We ran r2SCAN on UCoAl (space group P-62m, hexagonal) (remark: doubtful) and found that its D(E) averaged from about 0.4 eV below to about 0.4 eV above E_F is 0.996 states/eV per atom, its spin polarisation near the Fermi level is 37.50 % and its largest atomic spin magnetic moment is 1.791 μB.

We ran MACE-MPA-0 (machine-learned potential) on Ca4Mg2Co3Rh (space group C2) and found that its arithmetic mean of the Voigt and Reuss shear moduli is 19.23 GPa, its Young's modulus (Voigt–Reuss–Hill average) is 49.70 GPa, its ω_max(Γ) of the simulation cell is 251.7 1/cm, its ΔE_mix vs. Immm Ca2MgRh2 and Immm Ca2MgCo2 is 5.645 meV/atom, its polycrystalline Poisson's ratio ν (Hill average) is 0.292 and its polycrystalline longitudinal sound velocity is 4.199 km s⁻¹.

We ran WC on PtSi2 (space group Pnnm, orthorhombic) and found that its D(E) averaged from about 0.2 eV below to about 0.2 eV above E_F is 0.339 states/eV per atom.

When CuAgTlAlS4 (space group I-4, tetragonal) is calculated with HSE06, the calculated bandgap energy is 1.3 eV.

When a neutral Sc-on-Cu antisite in ScCu2Al3 (space group P6/mmm) (36-atom cell, from the pure elements) is calculated with SevenNet-0 (machine-learned potential), the defect formation energy is 1.1 eV.

When RhCo (space group P4mm) is calculated with BEEF-vdW, the magnetic moment per atom is 1.0 Bohr magnetons per atom.

We ran HISS on pyrite-type GeN2(001) surface (space group Pa-3, cubic) (9.4 Å thick) and found that its ionisation energy is 5.9 eV.

We ran vdW-DF-cx on YSi3 (space group I4/mmm, tetragonal) and found that its D(E) averaged from about 0.4 eV below to about 0.4 eV above E_F is 0.371 states/eV per atom.

We ran EV93 on SrY2Te4(110) surface (space group Cmcm, orthorhombic) (8.3 Å thick) and found that its electron affinity is 3.1 eV.

When Ag8Cu (space group P-31m, trigonal) is calculated with MEAM (force field), the arithmetic mean of the Voigt and Reuss shear moduli is 35.37 GPa, the Young's modulus (Voigt–Reuss–Hill average) is 96.28 GPa, the elastic constant C11 is 175.4 GPa, the elastic constant C12 is 91.44 GPa, the elastic constant C13 is 79.01 GPa and the elastic constant C33 is 189.9 GPa.

We ran PBEsol on NbWGe4 (space group C2/m, monoclinic) and found that its a is 8.958 Å, its unit-cell edge length b is 3.333 Å, its c-axis lattice parameter is 6.664 Å, its mass density is 10.20 g/cc, its mean nearest-neighbor separation is 2.710 Å and its ∠(a, c) of the conventional cell is 111.8 °.

When a neutral Sc_Ga center in ScGaAlN3 (space group P6_3mc, hexagonal) (36-atom supercell, elemental reference states) is calculated with r2SCAN, the defect formation energy is -2.5 eV.

When CrPS3Te (space group C2/m, monoclinic) is calculated with HISS, the calculated bandgap energy is 1.6 eV.

When Sn substituting for As in NaH4AsO5 (space group P21/m) (1 in 4) is calculated with HSE06, the a is 5.786 Å, the unit-cell edge length b is 7.160 Å, the c-axis lattice parameter is 5.923 Å, the average nearest-neighbor distance at the 4-coordinate dopant site is 1.951 Å and the atomic volume change ΔΩ/Ω_0 is 4.385 %.

When Y6In2C(111) surface (space group Fm-3m, cubic) (5.6 Å thick) is calculated with r2SCAN, the surface energy γ is 1.1 J/m2.

We ran r2SCAN on a (010) slab of magnesium telluride (MgTe) (space group Pmmn, orthorhombic) (14.0 Å thick) and found that its surface energy γ is 0.3 J/m2.

When Ca2Pd3Si (space group R-3m, rhombohedral) is calculated with MS1 (remark: doubtful: it includes the strain energy of another functional's geometry), the enthalpy of formation is -0.8 eV per atom.

We ran LDA on Sb substituting for Ge (site 6 of 7) in Ge7S2Se2Te3 (space group Cm) (1 in 28) (remark: doubtful: it includes the strain energy of another functional's geometry) and found that its ΔE_sub is 0.9 eV.

We ran PBEsol on MnRhP(001) surface (space group Pnma, orthorhombic) (3.5 Å thick) and found that its workfunction is 4.2 eV.

When LaZnSi(110) surface (space group I4_1md, tetragonal) (6.0 Å thick) is calculated with r2SCAN+SOC, the workfunction is 3.4 eV.

When a neutral Sc vacancy (site 2 of 4) in YScN2 (space group Pmm2) (32-atom cell, from the pure elements) is calculated with r2SCAN, the defect formation energy is 9.7 eV.

We ran PET-OMat-S (machine-learned potential) on a neutral Sn_Ge center (next to 2 Ge, 1 Si and 1 Sn) in ordered Si0.5Ge0.4Sn0.1 (space group Cm, monoclinic) (30-atom supercell, elemental reference states) and found that its defect formation energy is 0.4 eV.

We ran PBEsol on a Mg_In center in Zr6AgIn (space group Pm-3, cubic) (1 of 4 replaced) and found that its D(E) averaged from about 0.4 eV below to about 0.4 eV above E_F is 1.003 states/eV per atom.

We ran r2SCAN on CaMn4Ge6 (space group I-42m, tetragonal) and found that its magnetic moment per atom is 0.8 Bohr magnetons per atom.